Calculated properties

Formula  Symmetry  System  Theory  Remark  Density of states within about 0.4 eV of the Fermi level [states/eV per atom]
Sn5Ge11  Pmm2  As substituting for Ge (site 3 of 7), 9.09% As  DFT (PBEsol)  doubtful  0.198